Simulation summary

Crystal	Space group	Method	Result
orthorhombic Sn₂Nb₄C	Pbam	DFT (r2SCAN)	Vzz(Sn) -15.4 ×10²¹ V/m²; tin electric field gradient (EFG) asymmetry parameter 0.27; Vzz(C) -0.35 ×10²¹ V/m²; carbon electric field gradient (EFG) asymmetry parameter 0.29
tetragonal Zn₈Cu₄Y	I4/mmm	DFT (r2SCAN)	Vzz(Y) 4.12 ×10²¹ V/m²; yttrium electric field gradient (EFG) asymmetry parameter 0.00; Vzz(Cu) -1.80 ×10²¹ V/m²; copper electric field gradient (EFG) asymmetry parameter 0.87; abs(CQ) for Cu 9.56 MHz; highest nuclear quadrupole resonance frequency of copper 5.35 MHz
monoclinic Sc₅FrSe₈	C2/m	r2SCAN+rVV10	Vzz(Fr) 20.5 ×10²¹ V/m²; francium electric field gradient (EFG) asymmetry parameter 0.45
monoclinic Np₃ScNa₄N₈	C2/m	DFT (r2SCAN)	Vzz(Sc) 4.45 ×10²¹ V/m²; scandium electric field gradient (EFG) asymmetry parameter 0.73; abs(CQ) for Sc 23.7 MHz; highest nuclear quadrupole resonance frequency of scandium 4.78 MHz
orthorhombic C₈H₄ClNO₂	Pna2₁	r2SCAN+rVV10	Vzz(N) -6.48 ×10²¹ V/m²; nitrogen electric field gradient (EFG) asymmetry parameter 0.33; abs(CQ) for N 3.20 MHz; highest nuclear quadrupole resonance frequency of nitrogen 2.67 MHz; Vzz(Cl) 35.1 ×10²¹ V/m²; chlorine electric field gradient (EFG) asymmetry parameter 0.14
tetragonal TlLi₂PSe₄	I4̄2m	r2SCAN+rVV10	Vzz(Li) 0.128 ×10²¹ V/m²; lithium electric field gradient (EFG) asymmetry parameter 0.00; abs(CQ) for Li 0.124 MHz; highest nuclear quadrupole resonance frequency of lithium 0.062 MHz; Vzz(Tl) 1.31 ×10²¹ V/m²; thallium electric field gradient (EFG) asymmetry parameter 0.00
hexagonal PdScSb	P6₃mc	DFT (r2SCAN)	Vzz(Sc) 1.04 ×10²¹ V/m²; scandium electric field gradient (EFG) asymmetry parameter 0.00; abs(CQ) for Sc 5.52 MHz; highest nuclear quadrupole resonance frequency of scandium 1.18 MHz; Vzz(Pd) -1.64 ×10²¹ V/m²; palladium electric field gradient (EFG) asymmetry parameter 0.00
Li2MnCl5	Cm	r2SCAN+U	Vzz(Li) -0.046 ×10²¹ V/m²; lithium electric field gradient (EFG) asymmetry parameter 0.52; abs(CQ) for Li 0.045 MHz; highest nuclear quadrupole resonance frequency of lithium 0.023 MHz; Vzz(Mn) 0.58 ×10²¹ V/m²; manganese electric field gradient (EFG) asymmetry parameter 0.98